First-principles data

Calculations on the zinc–vacancy pair in diamond cubic Si (Fd3̄m, #227) (charge -1, spin 1/2, about Cs symmetry, nucleus: Zn with 6 Si at 2.72 to 2.78 Å, part of the defect, 2.78 Å from the atom with the most spin) with HSE06 (remark: the isotropic part lacks core polarization) yield an isotropic ⁶⁷Zn hyperfine coupling a of -45.6 MHz and an axial ⁶⁷Zn hyperfine coupling b (A∥ = a + 2b) of 1.76 MHz.
Calculations on the reaction [C4H7O]* + Hf(NMe2)4 → NMe2* + [C4H7O]Hf(NMe2)3* (Hf(NMe2)4 = tetrakis(dimethylamido)hafnium) at a full inhibitor layer of butanal (bound by butanal → C4H7O* + ½ H2; 5.9 per nm²) on clean molybdenum (110) surface (surface cell area 1.54 nm², p = 10 Pa) with transition-state theory on r2SCAN+rVV10 (remark: not checked against measurements; from a constrained structure, not a true saddle; with estimated vibrations) yield a log10 of the prefactor of the reaction from the adsorbed state in s⁻¹ (250 °C) of 9.1 and a log10 of the rate constant of the reaction from the adsorbed state in s⁻¹ (250 °C) of -46.1.
Calculations on the gas-phase dissociative ionization e⁻ + ZrF3Cl → ZrF3 + Cl⁺ + 2 e⁻ with PBE0-D3(BJ)//ωB97X-D3(BJ) (remark: not checked against measurements) yield a thermochemical threshold energy at 0 K of 18.01 eV.
Calculations on the reaction H(g) → H(surface) on clean Ir(100) surface after uptake of 13.6 H atoms/nm² (1.18 nm^2 surface supercell) with rev-vdW-DF2//r2SCAN+rVV10 (remark: r2SCAN+rVV10 missed its lab check) yield a mean reaction energy (from zero up to this coverage) of -3.10 eV.
With rev-vdW-DF2, we obtain for the reaction Al(N(CH3)2)* → Al* + N(CH3)2* on Al-terminated RuAl(100) (remark: this method puts whole depositions too far uphill) a reaction energy (each species adsorbed separately) of 0.43 eV.
Calculations on the reaction [C6H6N]* + Ru(dmbd)(CO)3 → [C6H6N]Ru(dmbd)(CO)2* + CO (Ru(dmbd)(CO)3 = tricarbonyl(2,3-dimethylbutadiene)ruthenium) at a full inhibitor layer of aniline (bound by aniline → C6H6N* + ½ H2; 1.9 per nm²) on bare Ru(0001) (1.57 nm² cell, gas at 10 Pa) with transition-state theory on r2SCAN+rVV10 (remark: not checked against measurements; from a constrained structure, not a true saddle; the product can fall back, so it assumes a further step that takes 1 s; with estimated vibrations) yield a log10 of the net rate per site in s⁻¹, ignoring competing reactions (150 °C) of 1.2, a log10 of the net rate per site in s⁻¹, ignoring competing reactions (250 °C) of 0.4 and a log10 of the net rate per site in s⁻¹, ignoring competing reactions (350 °C) of -0.7.
With HSE06 on r2SCAN+rVV10 geometries, we obtain for monolayer GeSe in the SnS structure (at +2% strain along the armchair axis with the other axis held, in a form with no polar shift, on the polar form's lattice) (remark: not checked against measurements) an energy relative to the polar form of 625.65 meV per 4-atom cell.
With PBE0-D3(BJ), we obtain for the gas-phase reaction InEt2(hmds) + H2O → InEt(hmds)(OH) + C2H6 (hmds: bis(trimethylsilyl)amido) (remark: not checked against measurements) a reaction enthalpy at 298 K of -56.8 kJ/mol and a reaction entropy at 298 K and 1 bar of 5 J/(mol K).
With r2SCAN+rVV10, we obtain for perovskite (SrHfO₃)_8 containing 6 substitutional Ba at Sr positions (P2/m, one SQS, σij = 0) (remark: not checked against measurements; its symmetry isn't settled) a share of O in the valence band edge of 0.99, a share of Hf in the conduction band edge of 0.86, a share of Ba in the conduction band edge of 0.06 and a share of O in the conduction band edge of 0.05.
Calculations on the reaction Ru(OH)* + H* → Ru* + H2O* on Ru/Si-terminated CsCl-type RuSi(110) with RPBE//rev-vdW-DF2 (remark: this method puts whole depositions too far uphill) yield a reaction energy (each species adsorbed separately) of 0.55 eV.
Calculations on the reaction Hf-O + H2O → Hf-OH + H-O of one molecule with one Hf-O bond in amorphous HfSiO4 (lowest found in a search over such bonds) with r2SCAN on r2SCAN+rVV10 geometries (remark: barely checked against measurements; a learned potential made the glass; probably about 0.2 eV too low, to judge by coupled cluster on molecules; the search is unsure in glasses with a metal; the molecule may have easier ways to react; the attacked bond doesn't fully break) yield a transition-state energy (relative to the free gas and the empty glass) of -0.57 eV.
With one-shot HSE06 on r2SCAN+rVV10 orbitals and geometries, we obtain for a free-standing (011) slab of antipolar orthorhombic (Pbca) HfO₂ with 8 cation layers (Miller indices referred to a 10.0 × 5.2 × 5.0 Å cell, 3 H₂O adsorbed per 72 Å² surface cell on each side) (remark: not checked against measurements; sensitive to the arrangement of H; the k-mesh can miss a band edge) an ionisation energy (mean of both faces) of 7.59 eV, an electron affinity (mean of both faces) of 1.54 eV and a computed band gap (counting any surface states) of 6.05 eV.
Calculations on a surface Zn atom (bonded to 4 O; 1.9 Å below the adsorbate-free surface's top heavy atom) beside reacted TaCl5 (split into Cl4Ta (on In and O) and Cl (on Ga)) on OH-terminated amorphous InGaZnO₄ (6.9 OH nm⁻²) (adsorbed at an areal density of 0.86/nm²) with HSE06 ΔSCF on r2SCAN+rVV10 geometries (remark: its lab check passed, but had no case like this; one small patch, and a learned potential made the glass; the surface is metastable, as it has a lower form; its calibration, in a metal, may not carry over; other products may be lower) yield a core-level Zn 2p3/2 binding energy (from the vacuum level of the adsorbate-free surface, calibrated to one measured line) of 1026.33 eV.
With r2SCAN on HSE06 geometries, we obtain for interstitial H next to interstitial O in bixbyite In2O3 (Ia-3) (charge 0, spin 1/2, about C1 symmetry, nucleus: O with 4 In at 2.12 to 2.26 Å and 1 O at 2.42 Å, 2.42 Å from the atom with the most spin) (remark: this charge is never the stable one; in a test radical the isotropic part was over 25% off the all-electron value) an isotropic ¹⁷O hyperfine coupling a of -34.5 MHz and an axial ¹⁷O hyperfine coupling b (A∥ = a + 2b) of -22.2 MHz.
With r2SCAN ΔSCF, we obtain for fluorine on the oxygen site next to phosphorus on the silicon site in α-quartz SiO₂ (P3₂21, #154) (charge -2, atom: P with 2 O at 1.67 Å and 1 Si at 2.44 Å, part of the defect) (remark: such values missed their lab check, which had only other elements) a core-level P 2p binding-energy shift (relative to P on Si's site at charge +1) of -7.38 eV, an initial-state part of the P 2p shift (relative to P on Si's site at charge +1) of -6.72 eV and a final-state (screening) part of the P 2p shift (relative to P on Si's site at charge +1) of -0.66 eV.
With HSE06, we obtain for O vacancy with added H near the amorphous HfO₂/amorphous In₂O₃ interface (2.4 Å deep in a-In₂O₃, measured from interface 1) (remark: one site in one model; a lower structure may be missing; the passivant doesn't stay bonded at the defect; includes a wider rearrangement of the stack; not checked against measurements) a passivation reaction energy (negative if exothermic) exchanging atoms with H2 molecules (Fermi level at mid-gap of amorphous In2O3) of -1.85 eV.
With PBEsol, we obtain for Al2 on θ-TaN(0001) terminated by a full NH layer in place of the next N (most stable flat-lying geometry) (remark: an idealized termination) a shortest Al-Al distance within the cluster of 2.89 Å, a shortest distance to a surface N atom of 1.91 Å, a net Bader charge on the cluster of 3.00 e, a net Hirshfeld spin moment on the cluster of 0.0 μB and an adhesion energy against the free cluster frozen in this shape (positive if bound) of 5.24 eV.
With HISS, we obtain for interstitial B in zinc-blende SiGe (F-43m) (an ordered alloy, net spin 1 μB at charge 0 and 0 μB at charge -1, in a metastable form at charge 0) (remark: one charge is never the lowest (negative U); such values missed their lab check) a vertical emission energy if radiative (electron capture at charge 0) of 0.27 eV, a vertical photoionization energy (electron release from charge -1) of 0.93 eV, a vertical emission energy if radiative (hole capture at charge -1) of 0.42 eV and a vertical photoionization energy (hole release from charge 0) of 1.08 eV.
With r2SCAN, we obtain for Sn on Ti's site in anatase TiO2 (I41/amd) (in its lowest form at each charge) (remark: the supercell may bias an open shell's anisotropy; not checked against measurements) a slope of the formation energy with tensile biaxial strain in the (001) plane (charge +1, Fermi level at the valence band top) of -61 meV/%, a slope of the formation energy with tensile strain under uniaxial stress along [100] (charge +1, Fermi level at the valence band top, minimum over orientations) of -51 meV/% and a slope of the formation energy with tensile strain under uniaxial stress along [100] (charge +1, Fermi level at the valence band top, maximum over orientations) of 2 meV/%.
With LAK, we obtain for interstitial hydrogen in an a-Al₂O₃ stack contacted on both sides by TiN(001) electrodes, with an O excess of 5.2 nm⁻² (2.5 Å from the outermost electrode layer at interface 1, areal density 8.6×10¹³ cm⁻²) (remark: one site in one model; only its sign was checked against measurements) a shift of the electron barrier (positive if the effective work function rises) of -0.36 eV.
Calculations on the reaction Si-C + HF → Si-F + H-C of one molecule with one Si-C bond in non-crystalline silicon oxycarbide containing 9 atom % C but no H (simulation cell Si₄₂C₁₀O₆₄) (at one 1.89 Å bond picked as typical, with the attacked Si bonded to 3 O and 1 C, and the leaving C to 4 Si at angles of 107°, 114° and 117° to the bond, at the transition state) with r2SCAN+rVV10 (remark: the glass is a bond-switching model) yield a Bader charge of the attacked Si of 3.16 e, a Bader charge of the leaving C of -2.46 e, a Bader charge of the molecule's F of -0.77 e and a Bader charge of the transferred H of 0.37 e.
With HISS, we obtain for an a-Al₂O₃ film on a-InGa₃Zn₂O₈ (heterointerface 2) (remark: one small model of the interface; the same calculation in HSE06 missed its lab check) a valence band offset (VBM of amorphous InGa3Zn2O8 less that of amorphous Al2O3) of -0.34 eV and a conduction band offset (CBM of amorphous Al2O3 less that of amorphous InGa3Zn2O8) of 3.03 eV.
With TASK, we obtain for interstitial O near the a-SiO₂/a-InGaZnO₄ interface in structure model 2 (in amorphous InGaZnO₄, 1.1 Å from interface 2, coordinated by 2 In and 1 Zn in charge state +2 and by 2 In and 1 Zn in charge state -2) (remark: one site in one model; the glass itself may hold the carrier; the defect moves or rebonds away from this site; the same calculation in HSE06 missed its lab check) a transition level above valence band of amorphous InGaZnO4 (+1/0) of 0.14 eV.
With B2GP-PLYP-D3(BJ)//ωB97X-D3(BJ), we obtain for the dissociative (e,2e) reaction of gas-phase CO(OH)₂ leading to neutral C(OH)₂ and the O⁺ ion (parent molecule: carbonic acid) (remark: this method's mean absolute error is over its lab check's limit) a thermochemical threshold energy at 0 K of 20.34 eV.